First-principles data

With transition-state theory on rev-vdW-DF2//r2SCAN+rVV10, we obtain for the reaction (O)2SiH(NMe2)* + H2O → (O)2SiH(OH)* + HNMe2 (co-reactant's ligand exchange; following O-H* + SiH(NMe2)3 → O-SiH(NMe2)2* + HNMe2 and then O-H* + O-SiH(NMe2)2* → (O)2SiH(NMe2)* + HNMe2; the grafted Si is bonded to two O of the surface) on OH-functionalized amorphous SiO$_2$ (4.1 groups/nm²) (1.45 nm² cell) (remark: r2SCAN+rVV10 missed its lab check on barriers; one patch of a glass that a learned potential made) a decadic logarithm of the rate of passage over the barrier (s⁻¹ per empty site) starting from gas at 1 Torr and 100 °C of -0.2, a decadic logarithm of the rate of passage over the barrier (s⁻¹ per empty site) starting from gas at 1 Torr and 200 °C of 0.1, a decadic logarithm of the rate of passage over the barrier (s⁻¹ per empty site) starting from gas at 1 Torr and 300 °C of 0.3, a decadic logarithm of the rate of passage over the barrier (s⁻¹ per empty site) starting from gas at 1 Torr and 400 °C of 0.5, a lg(k/s⁻¹) for passage over the barrier from the adsorbed state at 100 °C of 4.3 and a lg(k/s⁻¹) for passage over the barrier from the adsorbed state at 200 °C of 5.9. With transition-state theory on HSE06-D3(BJ)//r2SCAN+rVV10 with a ωB97M-V cluster correction, we obtain for the etch step (*Ge)2(*GeBr)GeBr + H2O(g) → (*Ge)2GeBr(OH) + *GeHBr (H2O breaking the Ge-Ge dimer bond) on Ge(100)-(2×1), with one Br on each dimer atom (1.28 nm² cell) (remark: r2SCAN+rVV10 missed its lab check on barriers) a log base 10 of the number of barrier crossings per second per open site from the gas at 25 °C and 1 Torr of -20.7, a log base 10 of the number of barrier crossings per second per open site from the gas at 250 °C and 1 Torr of -11.0, a log base 10 of the number of barrier crossings per second per open site from the gas at 600 °C and 1 Torr of -5.7, a log10 of the rate constant in s⁻¹ for passage from the adsorbed state through the TS at 25 °C of -17.2, a log10 of the rate constant in s⁻¹ for passage from the adsorbed state through the TS at 250 °C of -4.6 and a log10 of the rate constant in s⁻¹ for passage from the adsorbed state through the TS at 600 °C of 2.1.